1. MoAg (Cmmm), +2.4% uniaxial strain along [100], other dimensions held: PBEsol mean nearest-neighbor separation 2.659 angstrom, shortest Ag–neighbor distance in the first coordination shell 2.659 angstrom, maximum first-shell bond length around silver 3.492 angstrom
2. RuB₄ (No. 58), at the lattice parameters of FeB₄: PBE mean nearest-neighbor separation 1.739 angstrom, mean distance between the ruthenium site and the 12 closest atoms 2.151 angstrom
3. chalcopyrite AgAlS2 (I-42d), on the lattice of AgGaS2: r²SCAN mean nearest-neighbor separation 2.344 angstrom, mean distance between the aluminum site and the 4 closest atoms 2.265 angstrom
4. AgCoO₂ (No. 166), sheared by +4.5% between the [0001] and [112̄0] axes: PBEsol mean nearest-neighbor separation 1.948 angstrom, shortest Ag–neighbor distance in the first coordination shell 2.117 angstrom, maximum first-shell bond length around silver 2.117 angstrom
5. V₃MoO₆ (No. 146), +2.4% equibiaxial strain in (0001), other strain components zero: r²SCAN mean nearest-neighbor separation 2.031 angstrom, shortest O–neighbor distance in the first coordination shell 2.003 angstrom, maximum first-shell bond length around oxygen 2.113 angstrom
6. BiSbSe₃, atomically thin sheet: LDA mean nearest-neighbor separation 2.812 angstrom, distance between the outermost atomic planes 6.917 angstrom, lattice parameter a 4.024 angstrom, unit-cell parameter b 6.987 angstrom, avg. 1NN shell distance (Se site) 2.896 angstrom
7. SnF₂Br₂ (No. 65), +2.4% equibiaxial strain in (010), other strain components zero: r2SCAN+D3(BJ) mean nearest-neighbor separation 2.257 angstrom, shortest Sn–neighbor distance in the first coordination shell 2.137 angstrom, maximum first-shell bond length around tin 2.139 angstrom
8. Ru₅Si₃ (No. 193), at the lattice parameters of Fe₅Si₃: PBE mean nearest-neighbor separation 2.324 angstrom, avg. 1NN shell distance (Ru site) 2.612 angstrom
9. Hf₂TiS₃Se₃, atomically thin sheet: PBE mean nearest-neighbor separation 2.524 angstrom, distance between the outermost atomic planes 2.998 angstrom, lattice parameter a 6.307 angstrom, mean distance between the hafnium site and the 6 closest atoms 2.612 angstrom
10. FeCoPtNi (No. 47), sheared by +5.4% between the [001] and [010] axes: PBEsol mean nearest-neighbor separation 2.509 angstrom, shortest Ni–neighbor distance in the first coordination shell 2.509 angstrom, maximum first-shell bond length around nickel 2.648 angstrom
11. Li₂BaTa₂O₇ (No. 139), at the lattice parameters of Li₂SrTa₂O₇: PBEsol mean nearest-neighbor separation 2.036 angstrom, mean distance between the barium site and the 12 closest atoms 2.797 angstrom
12. MgBr₂ (No. 166), at the lattice parameters of MgCl₂: PBE+D3(BJ) mean nearest-neighbor separation 2.588 angstrom, mean distance between the bromine site and the 3 closest atoms 2.588 angstrom
13. paraelectric SnPSe₃ (No. 14), at the lattice parameters of SnPS₃: PBE mean nearest-neighbor separation 2.366 angstrom, avg. 1NN shell distance (Se site) 2.209 angstrom
14. ZrTiSe4, sheet, +1.6% biaxial strain in its plane: PBE mean nearest-neighbor separation 2.616 angstrom, distance between the outermost atomic planes 3.123 angstrom, shortest Zr–neighbor distance in the first coordination shell 2.695 angstrom, maximum first-shell bond length around zirconium 2.698 angstrom
15. Fe₃Co (No. 25), at the lattice parameters of Ru₃Co: PBEsol mean nearest-neighbor separation 2.464 angstrom, mean distance between the iron site and the 12 closest atoms 2.657 angstrom
16. monoclinic ZrO2 (P21/c), +2.25% biaxial strain in the (001) plane, other dimensions held: PBE mean nearest-neighbor separation 2.107 angstrom, shortest O–neighbor distance in the first coordination shell 2.077 angstrom, maximum first-shell bond length around oxygen 2.390 angstrom